Within DD-PBE0 on HSE06 geometries, Ga-site Pd in ZB gallium arsenide (charge -1, spin 1, about C3v symmetry, nucleus: As with 3 Ga at 2.41 Å and 1 Pd at 2.46 Å, 2.46 Å from the atom with the most spin) (remark: the ground state is unsure; sensitive to the k-mesh) is found to have a ⁷⁵As nuclear quadrupole coupling constant of -80.0 MHz and an atomic spin population (Voronoi partitioning) of 0.026 electrons.